According to HSE06, K3Sr2UTe6 (space group C2/m) has a theoretical energy gap of 1.51 eV.
At the r2SCAN level, Ag3SiP7 (space group P21/m) shows a theoretical energy gap of 0.60 eV.